With RPBE, we obtain for Mg3Ni2Ga (111) (Fd-3m, no. 227) a RPBE ΔE_ads(*Cl) of -2.13 eV.
Calculations on pyrite-type IrO2 (111) with RPBE yield a RPBE ΔE_ads(*Cl) of -0.02 eV.
With RPBE, we obtain for Ni5O4(AsO4)2 (010) (C2/m, no. 12) (remark: relaxed again to a volume 10% larger than its try's) a RPBE ΔE_ads(*Cl) of -0.28 eV.
Calculations on CaTiAs2 (10-14) (R-3m, no. 166) with RPBE yield a RPBE ΔE_ads(*Cl) of -0.911 eV.
Calculations on Mg3AuGa3 (11-4) (C2/m, no. 12) (slab: large) with RPBE yield a RPBE ΔE_ads(*Cl) of -1.31 eV.
Calculations on the (110) surface of Ti2AlSb3 (P-4m2) (slab: large) with RPBE yield a RPBE ΔE_ads(*Cl) of -1.56 eV.
Calculations on Heusler MgNi2In (211) (slab: large) with RPBE yield a RPBE ΔE_ads(*Cl) of -1.75 eV, a RPBE adsorption energy of OH of -1.03 eV and a ΔE_Cl* − ΔE_OH* from RPBE of -0.723 eV.
With RPBE, we obtain for YCu2Al5 (103) (Immm, no. 71) a RPBE ΔE_ads(*Cl) of -1.387 eV.